First-principles data

AlSe (space group No. 140) by DFT (PBEsol) → volume 22.0 Å3/atom
Cd3PSb (space group Pmm2), -0.5% biaxial strain in the (001) plane by DFT (PBEsol) → volume 26.1 Å3/atom
HfZrGeO6 (space group No. 156) by DFT (PBE) → volume 10.5 Å3/atom
GaAl2As2P (space group No. 8), uniaxial [100] strain of +3.6% by r2SCAN+D3(BJ) → volume 22.2 Å3/atom